r²SCAN+rVV10 gives initially bare α-Al2O3(0001), after replacing 5.1 O per nm² by 2 Br each (1.37 nm² cell) (remark: a rebuilt layer, which a real surface needn't reach) a valence band edge of the top half of the slab, referenced to the vacuum level of -7.47 eV and a conduction band edge of the slab's upper half on the absolute (vacuum) scale of -3.19 eV.
HSE06//r²SCAN+rVV10 predicts that initially bare Si0.5Ge0.5(100), with buckled dimers (p(2×2)), after adsorbing 8.2 F per nm² (1.23 nm² cell) (remark: a rebuilt layer, which a real surface needn't reach; one random arrangement of the alloy; r2SCAN+rVV10 missed its lab check on level shifts) has a valence band edge of the top half of the slab, referenced to the vacuum level of -6.36 eV and a conduction band edge of the slab's upper half on the absolute (vacuum) scale of -5.40 eV.
HSE06//r²SCAN+rVV10 gives Si(110), each top Si atom capped by one H, after adsorption of 4.8 HF nm⁻² (1.25 nm² cell) (remark: a rebuilt layer, which a real surface needn't reach; r2SCAN+rVV10 missed its lab check on level shifts) a valence band edge of the top half of the slab, referenced to the vacuum level of -6.34 eV and a conduction band edge of the slab's upper half on the absolute (vacuum) scale of -3.99 eV.
HSE06//r²SCAN+rVV10 predicts that initially bare AlN(10-10) after substitution of 1.1 N per nm², each by 3 F (0.93 nm² cell) has a valence band edge of the top half of the slab, referenced to the vacuum level of -7.56 eV and a conduction band edge of the slab's upper half on the absolute (vacuum) scale of -3.04 eV.
HSE06//r²SCAN+rVV10 predicts that HF-adsorbed β-Si3N4(10-10) (3.0 molecules/nm², initially bare) (1.32 nm² cell) (remark: a rebuilt layer, which a real surface needn't reach) has a valence band edge of the top half of the slab, referenced to the vacuum level of -6.65 eV and a conduction band edge of the slab's upper half on the absolute (vacuum) scale of -2.24 eV.
r²SCAN+rVV10 gives HBr/Ge(100) at a coverage of 3.1 HBr per nm², starting from the clean p(2×2) buckled-dimer surface (1.28 nm² cell) (remark: this method missed its lab check on level shifts) a valence band edge of the top half of the slab, referenced to the vacuum level of -5.83 eV and a conduction band edge of the slab's upper half on the absolute (vacuum) scale of -4.43 eV.
r²SCAN+rVV10 predicts that amorphous HfO2 with 6.7 OH per nm² (1.20 nm² cell) (remark: one patch of a glass that a learned potential made) has a valence band edge of the top half of the slab, referenced to the vacuum level of -5.67 eV and a conduction band edge of the slab's upper half on the absolute (vacuum) scale of -1.39 eV.
HSE06//r²SCAN+rVV10 predicts that a restructured amorphous Ta2O5 surface bearing OH groups following uptake of 0.8 HF per nm² (1.27 nm² cell) (remark: one patch of a glass that a learned potential made) has a valence band edge of the top half of the slab, referenced to the vacuum level of -8.04 eV and a conduction band edge of the slab's upper half on the absolute (vacuum) scale of -3.10 eV.
r²SCAN+rVV10 predicts that fluorine-modified α-quartz SiO2(0001), obtained from the bare siloxane-terminated surface by replacing 3.5 O/nm² with 2 F apiece (1.44 nm² cell) (remark: a rebuilt layer, which a real surface needn't reach) has a valence band edge of the top half of the slab, referenced to the vacuum level of -9.43 eV and a conduction band edge of the slab's upper half on the absolute (vacuum) scale of -2.12 eV.
HSE06//r²SCAN+rVV10 predicts that restructured amorphous InGaZnO4 bearing OH groups, of which 5.2 per nm² have been replaced with bromine (1.16 nm² cell) (remark: a rebuilt layer, which a real surface needn't reach; one patch of a glass that a learned potential made) has a valence band edge of the top half of the slab, referenced to the vacuum level of -7.77 eV and a conduction band edge of the slab's upper half on the absolute (vacuum) scale of -4.85 eV.
HSE06//r²SCAN+rVV10 gives initially bare (110)-oriented InP after a surface uptake of 8.2 × 10¹⁴ HCl/cm² (1.47 nm² cell) (remark: a rebuilt layer, which a real surface needn't reach; r2SCAN+rVV10 missed its lab check on level shifts) a valence band edge of the top half of the slab, referenced to the vacuum level of -6.88 eV and a conduction band edge of the slab's upper half on the absolute (vacuum) scale of -4.62 eV.
r²SCAN+rVV10 gives reconstructed hydroxylated hexagonal La2O3(0001) with OH groups after adsorption of 1.7 HCl/nm² (1.20 nm² cell) (remark: a rebuilt layer, which a real surface needn't reach) a valence band edge of the top half of the slab, referenced to the vacuum level of -5.70 eV and a conduction band edge of the slab's upper half on the absolute (vacuum) scale of -1.49 eV.
HSE06//r²SCAN+rVV10 predicts that initially bare (100)-oriented MgO after a surface uptake of 5.7 × 10¹⁴ HF/cm² (1.41 nm² cell) (remark: a rebuilt layer, which a real surface needn't reach) has a valence band edge of the top half of the slab, referenced to the vacuum level of -5.84 eV and a conduction band edge of the slab's upper half on the absolute (vacuum) scale of -0.85 eV.
r²SCAN+rVV10 gives hydroxylated m-ZrO2 (-111) surface, bridging OH density 4.5 nm⁻², following replacement of 3.0 OH nm⁻² by Cl (1.33 nm² cell) a valence band edge of the top half of the slab, referenced to the vacuum level of -7.19 eV and a conduction band edge of the slab's upper half on the absolute (vacuum) scale of -3.20 eV.
HSE06//r²SCAN+rVV10 predicts that (0001)-oriented fluorinated wurtzite ZnO with 5.6 × 10¹⁴ bridging F/cm², after replacement of 5.5 × 10¹⁴ O/cm² with 2 F per O atom (1.08 nm² cell) (remark: the polar slab has an unscreened field) has a valence band edge of the top half of the slab, referenced to the vacuum level of -8.81 eV and a conduction band edge of the slab's upper half on the absolute (vacuum) scale of -4.56 eV.
r²SCAN+rVV10 predicts that rearranged bare β-Ga2O3(010) after 2-for-1 replacement of oxygen by chlorine (2.9 O replaced per nm²) (1.37 nm² cell) (remark: a rebuilt layer, which a real surface needn't reach) has a valence band edge of the top half of the slab, referenced to the vacuum level of -7.40 eV and a conduction band edge of the slab's upper half on the absolute (vacuum) scale of -4.12 eV.